We ran HSE06 hybrid DFT on B on C's site next to Ge on C's site in C [Fd-3m] (charge 0, spin 1/2, about C3v symmetry, nucleus: B with 3 C at 1.54 Å and 1 Ge at 1.86 Å, part of the defect and with the most spin) and found that its quadrupole coupling eQVzz/h of ¹¹B is 2.18 MHz, its field-gradient asymmetry η is 0.00, its net spin on the atom (in its Voronoi cell) is 0.294 electrons, its net s spin on the atom (in its PAW sphere) is 0.015 electrons and its net p spin on the atom (in its PAW sphere) is 0.205 electrons.

We ran PBEsol on HSE06 geometries on C on B's site next to a vacancy of B in BN [F-43m] (charge +1, spin 3/2, about Cs symmetry, nucleus: B with 4 N at 1.52 to 1.59 Å, 4.08 Å from the atom with the most spin, mean of 2 alike) (remark: the sign means little, as η is near 1) and found that its quadrupole coupling eQVzz/h of ¹¹B is -0.58 MHz.